DFT results

We ran optB88-vdW//rev-vdW-DF2 on HCOOH* → CHOH* + O* on Ru(10-15) with 1.2 2,3-dimethylbutadiene molecules per nm² preadsorbed (1.69 nm² cell, dmbd: 2,3-dimethylbutadiene) (remark: the same calculation in rev-vdW-DF2 missed its lab check on clean surfaces' barriers; any barrier to entering the layer is left out) and found that its apparent activation energy relative to the gas-phase reactant is -0.61 eV.
When the decomposition of surface-bound CH3CH2OH to surface-bound CH3CH2O and H on Ir(111) with 7.8 coadsorbed CO per nm² (1.03 nm² cell) is calculated with optB88-vdW//rev-vdW-DF2 (remark: the same calculation in rev-vdW-DF2 missed its lab check on clean surfaces' barriers; the layer rearranges into a higher form than its reference, and a lower one may exist; any barrier to entering the layer is left out), the apparent activation energy relative to the gas-phase reactant is 0.17 eV.
When *NH3 → *NH2 + *H on Mo(321) predosed with iodine to 6.3 atoms nm⁻² (1.11 nm² cell) is calculated with rev-vdW-DF2 (remark: this method missed its lab check on clean surfaces' barriers; the barrier may be too high, as the path starts above the reactants' lowest state; the layer rearranges into a higher form than its reference, and a lower one may exist; any barrier to entering the layer is left out), the apparent activation energy relative to the gas-phase reactant is 0.04 eV.
When dissociation of adsorbed BH2OC(CF3)(CHC(CF3)(O)) into adsorbed BHOC(CF3)(CHC(CF3)(O)) and an adsorbed H atom on the (100) surface of Rh is calculated with rev-vdW-DF2 (remark: this method missed its lab check), the apparent activation energy relative to the gas-phase reactant is -2.54 eV.
When the elementary step Si2Cl6* → 2 SiCl3* on a C54-TiSi2(111) slab with Si termination and 3.7 CH3CH(CH3)O/nm² precoverage (1.36 nm² cell) is calculated with RPBE//rev-vdW-DF2 (remark: the barrier may be too high, as the path starts above the reactants' lowest state; the surface itself rearranges; the layer rearranges into a higher form than its reference, and a lower one may exist; only an estimate, as no saddle converged), the apparent activation energy relative to the gas-phase reactant is 3.28 eV.